At the r2SCANh level, Ca2BiAsO6 [Cmc21] shows a calculated band gap of 4.4 eV.

At the r²SCAN level, a lithium-for-copper substitution (Li(Cu)) in Sc3Cu4Ge4 (scandium copper germanide) [Immm] (doped with 12.5% lithium) shows a density of states within about 0.4 eV of the Fermi energy of 0.238 states/eV per atom.

At the LDA level, CaSnSe2 (calcium tin selenide) [P4/mmm] shows an average volume per atom of 25 Å³/atom.

At the HSE06 level, Sc2ZnN (scandium zinc nitride) [Cmcm] shows a calculated band gap of 0.0 eV.

According to PBEsol, an iron-for-gallium substitution (Fe(Ga)) in Ti2GaC MAX phase (1 out of 8) (remark: doubtful) has a total magnetic moment per cell of 1.859 μ_B.

At the optB88-vdW level, an indium-for-hafnium substitution (In(Hf)) in 1T-hafnium diselenide (doped with 11.1% indium) shows a calculated widest band gap in the vicinity of the Fermi level of 0.567 eV and a calculated highest occupied to lowest unoccupied eigenvalue gap of 0.000 eV. Measurements on HfSe2 (P-3m1) find a band gap of 1.13 eV (n-type).

According to PET-OMAD-S (machine-learned potential), a cadmium-for-silver substitution (Cd(Ag)) in TiMo5IrAg intermetallic [Pmm2] (1 out of 4) has a substitutional energy of -0.1 eV.

At the LDA level, the neutral titanium self-interstitial (Ti(i)) in Ti3InS6 (titanium indium sulfide) [R-3] (40-atom host supercell, chemical potentials taken from the elemental phases) (remark: doubtful: it includes the strain energy of another functional's geometry) shows an E_form of -1.1 eV.

According to HSE06, the (100) surface of Cs2MgI4 (cesium magnesium iodide) [I4/mmm] (slab thickness = 8.7 Å) has a CBM depth below vacuum of 2.2 eV.

At the r²SCAN level, the (010) surface of NiCu5Al6 intermetallic [Cmmm] (slab thickness = 6.2 Å) shows a calculated band gap of 0.0 eV.

At the HISS level, the (100) surface of InTaO4 [Cmmm] (10.1 Å film) shows a calculated smallest direct gap of 1.842 eV.

According to HSE06, a neutral silver monovacancy (V(Ag)) in AgCuO2 (silver copper oxide) [P63/mmc] (32-atom host supercell, chemical potentials taken from the elemental phases) (remark: doubtful: it includes the strain energy of another functional's geometry) has an E_form of 1.7 eV.